Within rVV10, C₁₆H₁₀CdN₄O₂ in P1̄, triclinic is found to have a density of 2.002 g/cm³, an average nearest-neighbor distance of 1.215 angstrom, a unit-cell edge length a of 3.840 angstrom, a b of 8.601 angstrom, a c of 10.62 angstrom and a mean bond length between the Cd site and its 2 nearest neighbours of 2.263 angstrom.
Mo₂BaO₄ in Imma, orthorhombic was studied in PBEsol, where its density equals 6.904 g/cm³, its average nearest-neighbor distance equals 2.163 angstrom, its unit-cell edge length a equals 7.080 angstrom, its b equals 7.082 angstrom, its c equals 7.545 angstrom and its mean bond length between the Ba site and its 4 nearest neighbours equals 2.477 angstrom.
Pt₃Hf₅ in P4/mmm, tetragonal was studied in r2SCAN, where its density equals 16.16 g/cm³, its average nearest-neighbor distance equals 2.862 angstrom, its unit-cell edge length a equals 3.288 angstrom, its c equals 14.04 angstrom and its mean bond length between the Pt site and its 8 nearest neighbours equals 2.867 angstrom.
Within HSE06+D3, C₁₂H₁₂N₂Se₂ in P1̄, triclinic is found to have a density of 1.863 g/cm³, an average nearest-neighbor distance of 1.200 angstrom, a unit-cell edge length a of 6.717 angstrom, a b of 7.534 angstrom, a c of 7.507 angstrom and an avg. 1NN shell distance (Se site) of 1.908 angstrom.
GaLi₃H₆ in C2/m, monoclinic was studied in r2SCAN, where its density equals 1.904 g/cm³ and its angle β between the conventional lattice vectors a and c equals 122.9 deg.
Within PBEsol, TaCrN₂ in Cm, monoclinic is found to have a density of 11.28 g/cm³, an average nearest-neighbor distance of 2.093 angstrom, a unit-cell edge length a of 5.006 angstrom, a b of 2.950 angstrom, a c of 5.447 angstrom and an angle β between the conventional lattice vectors a and c of 107.3 deg.
Hf₅C₃P₂ in R3̄m, rhombohedral was studied in r2SCAN, where its density equals 11.26 g/cm³, its average nearest-neighbor distance equals 2.378 angstrom, its unit-cell edge length a equals 3.394 angstrom, its c equals 43.92 angstrom and its avg. 1NN shell distance (Hf site) equals 2.335 angstrom.
Within r2SCAN, CsLiHg4Bi2 in P3m1 is found to have a density of 8.630 g/cm³, an average nearest-neighbor distance of 3.036 angstrom, a unit-cell edge length a of 5.008 angstrom, a c of 12.05 angstrom and an avg. 1NN shell distance (Hg site) of 3.342 angstrom.
CoTaTe₅ in Cmcm, orthorhombic was studied in r2SCAN+rVV10, where its density equals 7.997 g/cm³, its average nearest-neighbor distance equals 2.601 angstrom, its unit-cell edge length a equals 3.636 angstrom, its b equals 13.13 angstrom, its c equals 15.27 angstrom and its mean bond length between the Co site and its 6 nearest neighbours equals 2.536 angstrom.
TcRb₂CsO₄ in I4̄2m, tetragonal was studied in HSE06 (remark: doubtful: the cells may be in different spin or electronic states, so their differences needn't come from the stated change), where its density equals 4.340 g/cm³, its average nearest-neighbor distance equals 2.208 angstrom, its unit-cell edge length a equals 6.609 angstrom, its c equals 8.159 angstrom and its mean bond length between the Tc site and its 4 nearest neighbours equals 1.799 angstrom.
Within r2SCAN, Nb6AlGa in Pm-3 is found to have a density of 7.874 g/cm³, an average nearest-neighbor distance of 2.635 angstrom, a unit-cell edge length a of 5.167 angstrom and a mean bond length between the Ga site and its 12 nearest neighbours of 2.896 angstrom.
Sn₃AuRh₄ in P4/mmm, tetragonal was studied in r2SCAN, where its density equals 12.12 g/cm³, its average nearest-neighbor distance equals 2.763 angstrom, its unit-cell edge length a equals 4.338 angstrom, its c equals 7.020 angstrom and its mean bond length between the Sn site and its 8 nearest neighbours equals 2.772 angstrom.
GaIn₃Y₄O₁₂ in P1̄, triclinic was studied in r2SCAN, where its density equals 6.386 g/cm³, its average nearest-neighbor distance equals 2.113 angstrom, its unit-cell edge length a equals 5.417 angstrom, its b equals 5.753 angstrom, its c equals 8.025 angstrom and its mean bond length between the In site and its 6 nearest neighbours equals 2.163 angstrom.
Within r2SCAN+D3(BJ), Mo₂NbZrS₈ in P6̄m2, hexagonal is found to have a density of 4.535 g/cm³, an average nearest-neighbor distance of 2.461 angstrom, a unit-cell edge length a of 3.304 angstrom, a c of 24.49 angstrom and a mean bond length between the Nb site and its 6 nearest neighbours of 2.464 angstrom.
NiHf₈ in I4/mmm, tetragonal was studied in r2SCAN, where its density equals 13.30 g/cm³, its average nearest-neighbor distance equals 2.922 angstrom, its unit-cell edge length a equals 10.69 angstrom, its c equals 3.248 angstrom and its mean bond length between the Hf site and its 14 nearest neighbours equals 3.206 angstrom.
CrCs₂Br₆ in Fm3̄m, cubic (uniaxially strained by +1% along [110]) was studied in r2SCAN, where its density equals 4.282 g/cm³, its average nearest-neighbor distance equals 2.787 angstrom, its minimum first-shell distance around Cr equals 2.498 angstrom, its distance from Cr to its farthest first-shell neighbor equals 2.503 angstrom and its average transverse strain equals -0.349 %.
Fe₂CeBaO₆ in P4/mmm, tetragonal was studied in PBEsol (remark: doubtful), where its density equals 7.241 g/cm³, its average nearest-neighbor distance equals 2.051 angstrom, its unit-cell edge length a equals 3.830 angstrom, its c equals 7.585 angstrom and its mean bond length between the Fe site and its 6 nearest neighbours equals 1.914 angstrom.
Within r2SCAN, ordered Cs₀.₅Rb₀.₅F₂ in C2/m, monoclinic is found to have a density of 4.233 g/cm³ and an average nearest-neighbor distance of 2.246 angstrom.
Within HSE06, W₂ScNaO₈ in P3̄m1, trigonal is found to have a density of 4.874 g/cm³, an average nearest-neighbor distance of 1.864 angstrom, a unit-cell edge length a of 5.811 angstrom, a c of 6.567 angstrom and a mean bond length between the Sc site and its 6 nearest neighbours of 2.091 angstrom. When W2ScNaO8 (P2/c) is measured, the density is 6.34 g/cm³ (single crystal).
Within HSE06, YPb₂SbO₆ in Fm3̄m, cubic is found to have a density of 8.315 g/cm³, an average nearest-neighbor distance of 2.186 angstrom, a unit-cell edge length a of 8.320 angstrom and a mean bond length between the Pb site and its 12 nearest neighbours of 2.944 angstrom.
Within PBEsol, CrPd2Ag6 in C2/m is found to have a density of 10.59 g/cm³, an average nearest-neighbor distance of 2.778 angstrom, a unit-cell edge length a of 12.19 angstrom, a b of 3.936 angstrom, a c of 6.292 angstrom and an angle β between the conventional lattice vectors a and c of 108.7 deg.
InAu₂Sb₂ in P6₃/mmc, hexagonal was studied in r2SCAN, where its density equals 10.19 g/cm³, its average nearest-neighbor distance equals 2.849 angstrom, its unit-cell edge length a equals 4.661 angstrom, its c equals 13.04 angstrom and its mean bond length between the Sb site and its 4 nearest neighbours equals 2.836 angstrom.
SnHg3S4 in P-43m (+1% biaxial strain in the (001) plane) was studied in HSE06, where its density equals 6.307 g/cm³, its average nearest-neighbor distance equals 2.608 angstrom, its minimum first-shell distance around Sn equals 2.759 angstrom, its distance from Sn to its farthest first-shell neighbor equals 2.759 angstrom and its lattice strain Δd/d0 of the (001) planes equals -1.549 %.
C₁₀H₁₄O₄Pt in P1̄, triclinic (at 6 GPa) was studied in r2SCAN+rVV10, where its density equals 3.103 g/cm³, its average nearest-neighbor distance equals 1.169 angstrom, its minimum first-shell distance around C equals 1.077 angstrom, its distance from C to its farthest first-shell neighbor equals 1.485 angstrom and its volume strain εV equals -19.37 %.
Within PBEsol, IrPdNi5 in Imm2 is found to have a density of 12.04 g/cm³, an average nearest-neighbor distance of 2.436 angstrom, a unit-cell edge length a of 2.576 angstrom, a b of 3.527 angstrom, a c of 17.98 angstrom and a mean bond length between the Ir site and its 12 nearest neighbours of 2.611 angstrom.
V4ZnC2As in P-6m2 was studied in r2SCAN, where its density equals 6.455 g/cm³, its average nearest-neighbor distance equals 2.175 angstrom, its unit-cell edge length a equals 3.012 angstrom, its c equals 12.05 angstrom and its mean bond length between the Zn site and its 12 nearest neighbours equals 2.874 angstrom.
cubic double perovskite BYNO (+0.8% equibiaxial strain in (001)) was studied in r2SCAN, where its density equals 5.991 g/cm³, its average nearest-neighbor distance equals 2.222 angstrom, its minimum first-shell distance around Y equals 2.224 angstrom, its distance from Y to its farthest first-shell neighbor equals 2.256 angstrom and its lattice strain Δd/d0 of the (001) planes equals -0.400 %. Experimentally, unstrained Ba2YNbO6 (Fm-3m) has a density of 6.11 g/cm³.
Within r2SCAN, Mo₂TaSi₃C₆ in P3m1, trigonal is found to have a density of 6.215 g/cm³, an average nearest-neighbor distance of 1.946 angstrom, a unit-cell edge length a of 3.139 angstrom, a c of 16.56 angstrom and a mean bond length between the Ta site and its 4 nearest neighbours of 2.061 angstrom.
GaRhZr in P6̄m2, hexagonal was studied in r2SCAN, where its density equals 8.674 g/cm³, its average nearest-neighbor distance equals 2.663 angstrom, its unit-cell edge length a equals 4.364 angstrom, its c equals 3.062 angstrom and its closest interatomic contact involving rhodium equals 2.520 angstrom.
Within HSE06, AlGaO3 in C2/c is found to have a density of 4.905 g/cm³, an average nearest-neighbor distance of 1.842 angstrom, a unit-cell edge length a of 9.345 angstrom, a b of 8.473 angstrom, a c of 5.003 angstrom and an angle β between the conventional lattice vectors a and c of 98.34 deg.
Zr₃P₄ in I4̄3d, cubic was studied in r2SCAN, where its density equals 5.374 g/cm³, its average nearest-neighbor distance equals 2.700 angstrom, its unit-cell edge length a equals 7.891 angstrom and its mean bond length between the P site and its 9 nearest neighbours equals 2.810 angstrom.
Y2CoTiO6 in R-3 was studied in PBEsol, where its density equals 5.707 g/cm³, its average nearest-neighbor distance equals 2.001 angstrom, its unit-cell edge length a equals 5.477 angstrom, its c equals 12.79 angstrom and its mean bond length between the Ti site and its 6 nearest neighbours equals 1.940 angstrom.